DFT results

formula; case; theory; remark; result
bare monoclinic HfO₂(1̄11) slab; one impact of a neutral 25 eV H atom, incident along the normal, aimed at a point 0.1 Å from the highest Hf atom, on a line that passes 1.69 Å from O at the top and 0.10 Å from Hf 0.9 Å below the top, slab at 0 K; PBEsol molecular dynamics; "not checked against measurements; one trajectory, not a mean"; "final kinetic energy of the scattered H atom 24.47 eV; final-to-initial energy ratio of scattered H 97.9 %"
β-Si3N4(0001) with 6.0 NH2 and 6.0 NH per nm²; "etch step (*N)SnF3 + H2O(g) → *NH + SnF3(OH)(g) (H2O breaking the last Sn-N back bond; once the site has reacted with 2 HF; Sn in place of the reacting Si atom; the site also has a dative bond to *NH; the site also has a dative bond to *NH2), 1.50 nm² cell"; RPBE//r2SCAN+rVV10; r2SCAN+rVV10 missed its lab check on barriers; "activation barrier relative to the adsorbed reactants 1.33 eV; saddle-point energy relative to the separated-reactant asymptote 1.11 eV; reverse barrier from the adsorbed products 2.02 eV; effective barrier (largest energy rise from an earlier to a later state along the pathway, including desorption) 1.33 eV"
wurtzite AlN with Mg on 8.33% of the cation sites and Si on 8.33% of the cation sites; (0001) film at +1% biaxial strain, one quasi-random Al40Mg4Si4N48 cell; r2SCAN; not checked against measurements; "lattice parameter a 3.144 angstrom; c 4.961 angstrom"
reaction Al(Me-amd)* → Al* + Me-amd* on Al-terminated θ-CuAl2(001) precovered with 8.2 N per nm²; 1.46 nm² cell, Me-amd: N,N'-dimethylacetamidinate; harmonic transition-state theory on optB88-vdW//rev-vdW-DF2; "the same calculation in rev-vdW-DF2 missed its lab check on clean surfaces' barriers; the surface itself rearranges; the saddle has no imaginary mode on a rigid slab; the search may have missed a lower arrangement of the layer; may include a further rebuilding of the surface; the barrier may be too low, as DFT didn't follow the whole path; DFT didn't follow the whole path"; "log10 k_f(200 °C) in s⁻¹ 0.3; log10 k_f(300 °C) in s⁻¹ 2.1; log10 k_f(400 °C) in s⁻¹ 3.3"